We ran transition-state theory on r²SCAN+rVV10 on dimethylbis(methylcyclopentadienyl)hafnium adsorbed on a full inhibitor layer of bis(dimethylamino)dimethylsilane (bound by SiMe2(NMe2)2 → SiC4H12N* + C2H6N*; 1.3 per nm²), less one molecule per cell, on clean W(110) surface (10 Pa gas pressure, 1.48 nm² cell) (remark: not checked against measurements; the inhibitors move aside, over an unknown barrier; with estimated vibrations) and found that its base-10 logarithm of the equilibrium fractional coverage of the intact adsorbate at 250 °C, without reactions is 0.0. When dicarbonyl(cyclopentadienyl)cobalt adsorbed on a full inhibitor layer of acetic acid (bound by AcOH + OH* → C2H3O2* + H2O; 0.7 per nm²) on methylated amorphous SiO2 (a model of SiOCH), with 2.8 Si-CH3 and 1.4 OH per nm² (1.45 nm² cell, gas at 10 Pa) is calculated with transition-state theory on rev-vdW-DF2//r²SCAN+rVV10 (remark: not checked against measurements; one patch of a glass that a learned potential made; the slab may have a lower form; with estimated vibrations), the base-10 logarithm of the equilibrium fractional coverage of the intact adsorbate at 250 °C, without reactions is -8.4. We ran transition-state theory on ωB97M-V//r²SCAN+rVV10 on HfCl4 adsorbed on a full inhibitor layer of aniline (bound by aniline → aniline*; 3.3 per nm²), less one molecule per cell, on F-terminated amorphous HfO2 (6.7 F nm⁻²) (10 Pa gas pressure, 1.19 nm² cell) (remark: not checked against measurements; it binds more strongly between the inhibitors; one patch of a glass that a learned potential made; the slab has a lower form; with estimated vibrations) and found that its base-10 logarithm of the equilibrium fractional coverage of the intact adsorbate at 250 °C, without reactions is -0.2. When MoO2Cl2 adsorbed on a full inhibitor layer of aniline (bound by aniline → C6H6N* + ½ H2; 3.3 per nm²), less one molecule per cell, on clean Ru(10-10) surface (10 Pa gas pressure, 0.92 nm² cell) is calculated with transition-state theory on optB88-vdW//r²SCAN+rVV10 (remark: not checked against measurements; its electronic state is in doubt; r2SCAN+rVV10's magnetism here may be an artefact; with estimated vibrations), the base-10 logarithm of the equilibrium fractional coverage of the intact adsorbate at 400 °C, without reactions is 0.0. When bis(N,N'-diisopropylacetamidinato)manganese adsorbed on bare TiN(100) surface (10 Pa gas pressure, 1.78 nm² cell) is calculated with transition-state theory on optB88-vdW//r²SCAN+rVV10 (remark: not checked against measurements), the base-10 logarithm of the equilibrium fractional coverage of the intact adsorbate at 250 °C, without reactions is 0.0.